Calculated properties

We ran rev-vdW-DF2 on a 6-layer MoS₂ stack with AbA CaC AbA BcB CaC AbA stacking (stacking written from the bottom layer up, anion sites capitalized) (remark: not checked against measurements) and found that its distance between neighboring atomic planes at the interface of layers 1 and 2 from the bottom is 3.017 Å, its distance between neighboring atomic planes at the interface of layers 2 and 3 from the bottom is 3.016 Å, its distance between neighboring atomic planes at the interface of layers 3 and 4 from the bottom is 3.015 Å, its distance between neighboring atomic planes at the interface of layers 4 and 5 from the bottom is 3.015 Å and its distance between neighboring atomic planes at the interface of layers 5 and 6 from the bottom is 3.017 Å.